Q: What does r²SCAN+rVV10 give for C$_7$H$_{10}$FO$_7$PS [P-1, triclinic]?
A: The hole effective mass at 3° from the c axis is 9.9 m_e and the effective hole mass along a direction 20 degrees from the crystallographic b axis is 42 m_e.

Task: estimate the r²SCAN+U result for Ni$_2$SbO$_3$ [P-1, triclinic].
Answer: 44 component of the elastic stiffness tensor in Voigt notation 30.4 GPa, 55 component of the elastic stiffness tensor in Voigt notation 39.4 GPa, 66 component of the elastic stiffness tensor in Voigt notation 55.6 GPa, 14 component of the elastic stiffness tensor in Voigt notation 0.5 GPa, 15 component of the elastic stiffness tensor in Voigt notation -22.4 GPa and 16 component of the elastic stiffness tensor in Voigt notation -5.4 GPa

Q: What does r2SCAN give for SrScPt$_2$Al [I-4m2, tetragonal]?
A: The principal EFG component V$_{zz}$ at the Sr site is 6.32 ×10²¹ V/m², the quadrupole asymmetry parameter for strontium is 0.00, the Sr quadrupolar coupling magnitude is 46.6 MHz, the frequency of the uppermost Sr NQR line is 7.77 MHz, the principal EFG component V$_{zz}$ at the Sc site is 2.98 ×10²¹ V/m² and the quadrupole asymmetry parameter for scandium is 0.00.

Q: What does r2SCAN give for Ba2MnReO6 [Fm-3m]?
A: The Curie point temperature is 240 K, the molecular-field ordering temperature is 289 K, the Weiss constant θ is 289 K and the total magnon bandwidth W$_{mag}$ is 46 meV.
As measured, Ba2MnReO6 (Fm-3m) has a Curie temperature of 110 K.

Task: estimate the r2SCAN result for RbTl$_2$ReF$_8$ [P2/m, monoclinic].
Answer: cell volume per atom 20.8 Å³/atom

Q: What does HSE06 give for Cs3Rb(SeO3)2 [P-3m1]?
A: The calculated smallest direct gap is 5.64 eV and the calculated band gap with SOC is 5.54 eV.

Task: estimate the r2SCAN result for La2RhIrSn4 [Amm2].
Answer: Rh–Sn nearest-neighbor distance 2.55 Å, Ir–Sn nearest-neighbor distance 2.56 Å and La–Sn nearest-neighbor distance 3.44 Å

Task: estimate the r2SCAN result for Pd$_{15}$GaBi$_4$ [P4/mmm, tetragonal].
Answer: Pd–Ga nearest-neighbor distance 2.72 Å, shortest Pd–Pd distance 2.72 Å and Pd–Bi nearest-neighbor distance 2.86 Å

Q: What does r²SCAN+rVV10 give for RbZnAuSe$_2$ [Cmme, orthorhombic]?
A: The electron effective mass m$_e$* along the b direction is 0.26 m_e, the electron effective mass along the a axis is 0.41 m_e and the electron mass parallel to the c-axis is 0.57 m_e.

Q: What does r²SCAN+rVV10 give for RbNdSiSe4 [P21/m]?
A: The conduction-band effective mass is 0.93 m_e.

Q: What does r2SCAN give for MgRhCuZn [F-43m, cubic]?
A: The ε$_2$ at 3 eV excluding the intraband (Drude) term is 8.1 and the ε$_2$ at 5 eV excluding the intraband (Drude) term is 5.3.

Q: What does r2SCAN give for Na$_2$Cu$_2$(P$_2$O$_7$)F$_2$ [C2/c, monoclinic]?
A: The dE_g/dP is 5.9 meV/GPa, the calculated volumetric deformation potential of the energy gap is -0.34 eV, the calculated dE_g^dir/d ln V is -0.36 eV, the logarithmic volume derivative of the magnetic moment is -0.02 and the modulus of hydrostatic compression is 56.8 GPa.